First-principles data

formula; case; functional; remark; result
clean (111) facet of Cu; "reaction C12H28NSi* + H2 → SiMe2(nOct)(NMe2) + H* at a full inhibitor layer of (dimethylamino)dimethyl(octyl)silane (bound by SiMe2(nOct)(NMe2) → SiC12H28N* + ½ H2; 1.3 per nm²), A = 1.48 nm², P = 10 Pa"; transition-state theory on r²SCAN+rVV10; this method missed its lab check on layers' densities and losses; "Ea for desorption of the gaseous product (Arrhenius, 250 °C) 1.55 eV; log₁₀ of the Arrhenius prefactor for desorption of the gaseous reaction product, in s⁻¹, at 250 °C 20.2; log10 of the rate coefficient for desorption of the gaseous product in s⁻¹ at 250 °C 5.3"
non-crystalline SiO₂ with 4.1 surface OH groups per square nanometer; "reaction C2F3O2* + H2O → CF3COOH + OH* at a full inhibitor layer of CF3COOH (bound by CF3COOH + OH* → C2O2F3* + H2O; 3.4 per nm²), A = 1.45 nm², P = 10 Pa"; transition-state theory on r²SCAN+rVV10; "this method missed its lab check on layers' densities and losses; one patch of a glass that a learned potential made; the slab has a lower form; with estimated vibrations"; "Ea for desorption of the gaseous product (Arrhenius, 250 °C) 0.73 eV; log₁₀ of the Arrhenius prefactor for desorption of the gaseous reaction product, in s⁻¹, at 250 °C 17.2; log10 of the rate coefficient for desorption of the gaseous product in s⁻¹ at 250 °C 10.2"
native cobalt oxide, modelled as wurtzite CoO(0001) with 5.7 bridging OH/nm²; reaction Ru(PhEt)(Et-chd) → Ru(PhEt)* + Et-chd (Ru(PhEt)(Et-chd) = (1-ethyl-1,4-cyclohexadiene)(ethylbenzene)ruthenium), A = 1.40 nm², P = 10 Pa; transition-state theory on r²SCAN+rVV10; not checked against measurements; "Ea for desorption of the gaseous product (Arrhenius, 250 °C) 0.68 eV; log₁₀ of the Arrhenius prefactor for desorption of the gaseous reaction product, in s⁻¹, at 250 °C 16.7; log10 of the rate coefficient for desorption of the gaseous product in s⁻¹ at 250 °C 10.1"
clean amorphous Al₂O₃; reaction Ru(PhEt)(Et-chd) → Ru(PhEt)* + Et-chd (Ru(PhEt)(Et-chd) = (1-ethyl-1,4-cyclohexadiene)(ethylbenzene)ruthenium), A = 1.11 nm², P = 10 Pa; transition-state theory on rev-vdW-DF2//r²SCAN+rVV10; "this method missed its lab check on desorption; one patch of a glass that a learned potential made"; "Ea for desorption of the gaseous product (Arrhenius, 250 °C) 0.76 eV; log10 of the rate coefficient for desorption of the gaseous product in s⁻¹ at 250 °C 9.4"
bare TiN(100) slab; "reaction CHO2* + H2 → HCOOH + H* at a full inhibitor layer of HCOOH (bound by HCOOH → CHO2* + ½ H2; 5.6 per nm²), A = 1.78 nm², P = 10 Pa"; transition-state theory on r²SCAN+rVV10; this method missed its lab check on layers' densities and losses; "Ea for desorption of the gaseous product (Arrhenius, 250 °C) 1.11 eV; log₁₀ of the Arrhenius prefactor for desorption of the gaseous reaction product, in s⁻¹, at 250 °C 17.1; log10 of the rate coefficient for desorption of the gaseous product in s⁻¹ at 250 °C 6.4"
NH₂- and H-passivated Si(100)-(2×1) with one of each on every dimer and the NH₂ groups lined up on a single side of the row; "reaction N-H* + HfCl4 → N-HfCl3* + HCl at a full inhibitor layer of butanethiol (bound by BuSH + NH2* → C4H9S* + NH3; 3.4 per nm²), less one molecule per cell,, A = 1.18 nm², P = 10 Pa"; transition-state theory on optB88-vdW//r²SCAN+rVV10; "not checked against measurements; with estimated vibrations"; "Ea for desorption of the gaseous product (Arrhenius, 250 °C) 0.30 eV; log10 of the rate coefficient for desorption of the gaseous product in s⁻¹ at 250 °C 11.7"
non-crystalline HfO₂ with 6.7 surface OH groups per square nanometer; reaction OH* + OctSH → C8H17S* + H2O (OctSH = 1-octanethiol), A = 2.39 nm², P = 10 Pa; transition-state theory on r²SCAN+rVV10; "not checked against measurements; one patch of a glass that a learned potential made"; "Ea for desorption of the gaseous product (Arrhenius, 250 °C) 0.87 eV; log₁₀ of the Arrhenius prefactor for desorption of the gaseous reaction product, in s⁻¹, at 250 °C 16.7; log10 of the rate coefficient for desorption of the gaseous product in s⁻¹ at 250 °C 8.3"
amorphous Si3N4 with 4.3 NH2 and 4.3 NH per nm²; reaction N-H* + Y(MeCp)3 → N-Y(MeCp)2* + MeCpH (Y(MeCp)3 = tris(methylcyclopentadienyl)yttrium), 1.16 nm² cell, gas at 10 Pa; transition-state theory on ωB97M-V//r²SCAN+rVV10; "not checked against measurements; its edge-sharing tetrahedra may be unusually reactive; one patch of a glass that a learned potential made; the reference surface relaxed to a lower form; the slab has a lower form"; "Ea for desorption of the gaseous product (Arrhenius, 250 °C) 0.79 eV; log10 of the rate coefficient for desorption of the gaseous product in s⁻¹ at 250 °C 9.6"
O-Mo(C₆H₆)(C₆H₆·H)*-decorated amorphous Ta₂O₅ (4.7 OH per nm²), made by O-H* + Mo(C₆H₆)₂ → O-Mo(C₆H₆)(C₆H₆·H)*; reaction Mo(C6H6)(C6H6·H)* + H2 → MoH(C6H6)* + C6H6·H2, A = 1.27 nm², P = 10 Pa; transition-state theory on r²SCAN+rVV10; "not checked against measurements; one patch of a glass that a learned potential made; the slab has a lower form; with estimated vibrations"; "Ea for desorption of the gaseous product (Arrhenius, 250 °C) 2.10 eV; log₁₀ of the Arrhenius prefactor for desorption of the gaseous reaction product, in s⁻¹, at 250 °C 18.8; log10 of the rate coefficient for desorption of the gaseous product in s⁻¹ at 250 °C -1.4"
amorphous MoO3 with 4.1 OH per nm² (a model of molybdenum's native oxide); "reaction RuCp2 → C10H9Ru* + H* (by C-H scission, and then H2O leaves to the gas, taking the surface's OH with it; RuCp2 = bis(cyclopentadienyl)ruthenium), 1.46 nm² cell, gas at 10 Pa"; transition-state theory on r²SCAN+rVV10; "not checked against measurements; a structure isn't fully relaxed; one patch of a glass that a learned potential made; the path was followed in a higher electronic state; with estimated vibrations"; "Ea for desorption of the gaseous product (Arrhenius, 250 °C) 1.77 eV; log₁₀ of the Arrhenius prefactor for desorption of the gaseous reaction product, in s⁻¹, at 250 °C 17.2; log10 of the rate coefficient for desorption of the gaseous product in s⁻¹ at 250 °C 0.1"